Crystal; Symmetry; Functional; Result
Mo2C8O2NCl4; P2/m; r²SCAN+rVV10; ΔEf -0.7 eV per atom
BaLaS₄Sc₂Se₂Tl; No. 2; DFT-r2SCAN; bulk elastic modulus 54 GPa
BeHg₂Te₃; No. 9; DFT-r2SCAN; magnetization M 0.0 μ_B/atom
1T-hafnium diselenide(0001) surface; -; r²SCAN+rVV10; E_vac − E_VBM 5.9 eV
NiO₅Ti₂; No. 63; DFT-r2SCAN; magnetization M 0.0 μ_B/atom
GeO₆Ti₂; No. 136; r²SCAN, of the electrons alone, at long wavelengths; "optical anisotropy Δn 0.195; refr. index 2.442"
MgGa2GeN4; Pmn21; r²SCAN+rVV10; theoretical band gap Eg 2.8 eV
CoMnNi₂; No. 123; DFT-r2SCAN; magnetization M 1.7 μ_B/atom